Simulation summary

Task: estimate the DFT (r2SCAN) result for Sn substituting for Ge (site 2 of 3) in SiGe [C2] (1 in 15).
Answer: lattice parameter a 12.46 Å, cell length b 5.577 Å, cell length c 8.815 Å, avg. dopant–NN distance (4 neighbors) 2.580 Å and relative change in volume per atom 1.542 %

Task: estimate the r2SCAN+SOC result for Ti2NbC2N [I4mm].
Answer: average DOS within approximately ±0.4 eV of the Fermi level 0.324 states/eV per atom

Task: estimate the DFT (r2SCAN) result for C2OZr4 [C2/m, #12].
Answer: average DOS within approximately ±0.2 eV of the Fermi level 0.339 states/eV per atom

Task: estimate the DFT (PBEsol) result for Cd3ZnSTeSe2 [Amm2].
Answer: Hill shear modulus 16.25 GPa, Young's modulus (Voigt–Reuss–Hill average) 44.06 GPa, highest zone-center phonon frequency of the computed cell 244.5 cm-1, enthalpy of mixing ΔH_mix from the Amm2 end members Cd3ZnSTe3 and Cd3ZnSSe3 23.08 meV/atom, Poisson's ratio (Voigt–Reuss–Hill average) 0.355 and longitudinal sound speed in the polycrystalline material 3.632 km/s

Q: What does DFT (PBEsol) give for a neutral vacancy on the tungsten sublattice (VW) (site 2 of 2) in Co12NbTaW2 [P3m1, #156] (periodic cell with 48 atoms)?
A: The average DOS within approximately ±0.4 eV of the Fermi level is 1.081 states/eV per atom, the spin polarization near the Fermi level is -11.27 %, the total spin magnetic moment of the cell is 11.34 μB and the largest single-site spin moment (m_max) is 0.997 μB.

Task: estimate the DFT (PBEsol) result for the (010) surface of IrPdSi2 [P21/m] (5.3 Å film).
Answer: average DOS within approximately ±0.2 eV of the Fermi level 0.373 states/eV per atom

Q: What does DFT (PBEsol) give for GeNi2Y [P63/mmc, #194]?
A: The softest optical mode frequency at q = 0 (negative if unstable) is 84.76 cm-1.

Task: estimate the DFT (r2SCAN) result for a neutral vacancy on the titanium sublattice (VTi) (11-fold site) in GeSi2Ti5 [Fmmm, #69] (periodic cell with 32 atoms).
Answer: average DOS within approximately ±0.4 eV of the Fermi level 0.968 states/eV per atom

Task: estimate the hybrid DFT (HSE06) result for a neutral vacancy on the selenium sublattice (v_Se) in a sheet of HfS2Se2V (periodic cell with 36 atoms).
Answer: average DOS within approximately ±0.4 eV of the Fermi level 0.016 states/eV per atom, total spin magnetic moment of the cell 8 μB and largest single-site spin moment (m_max) 1.523 μB

Q: What does PBEsol+DMFT give for the (110) surface of TiNbWAl [P4mm] (11.5 Å film)?
A: The calculated bandgap energy is 0.00 eV.

Task: estimate the DFT (r2SCAN) result for the (100) surface of As3Ga2In [C2, #5] (18.4 Å thick film).
Answer: electron affinity 4.10 eV

Task: estimate the optB88-vdW result for a neutral vacancy on the tellurium sublattice (VTe) (site 1 of 2) in BaMo6Te6 [P-6, #174] (26 atoms per supercell, pure elements as reference) (remark: doubtful: it includes the strain energy of another functional's geometry).
Answer: defect formation enthalpy ΔHf 2.50 eV

Q: What does SevenNet-0+D3(BJ) (machine-learned potential) give for Hf2S4Se2Ti [C2/m, #12]?
A: The V/N is 21.0 Å³ per atom.

Task: estimate the DFT (PBEsol) result for neutral scandium on the magnesium site (ScMg) in MgMnSc2 [P4/mmm, #123] (periodic cell with 32 atoms).
Answer: average DOS within approximately ±0.4 eV of the Fermi level 1.070 states/eV per atom, spin polarization near the Fermi level -38.06 % and largest single-site spin moment (m_max) 1.196 μB

Task: estimate the HISS result for the (10-10) surface of AlHfNiPd [P-3m1, #164] (10.8 Å thick film).
Answer: calculated bandgap energy 0.00 eV

Task: estimate the TPSS result for Cl6CrCs2In [Fm-3m, #225] (remark: not the ground state).
Answer: largest single-site spin moment (m_max) 2.894 μB